Calculated properties

Task: estimate the PBEsol result for the (11$\bar{2}$0) face of iron nickel selenide (FeNiSe$_{2}$) (P$\bar{3}$m1, #164) (5.4 Å thin film) (remark: doubtful).
Answer: average distance from each atom to its closest neighbor 2.277 angstrom, film thickness (nucleus to nucleus) 3.730 angstrom and minimum nearest-neighbour distance 2.231 angstrom

Task: estimate the optB88-vdW result for the As$_{Te}$ defect in Pt$_{2}$S$_{2}$SeTe (Pm, #6) (1 out of 4) (remark: doubtful: it includes the strain energy of another functional's geometry).
Answer: energy of substitution 0.0 eV

Task: estimate the WC result for the BeSiP$_{2}$(11$\bar{2}$0) surface (R3m, #160) (10.8 Å thin film) (remark: doubtful: it includes the strain energy of another functional's geometry).
Answer: surface energy 1.1 J/m2

Task: estimate the LDA result for SnGeSiC (Pmn2$_{1}$, #31).
Answer: density of states N(E) averaged over approximately E$_{F}$ ± 0.4 eV 0.295 states/eV per atom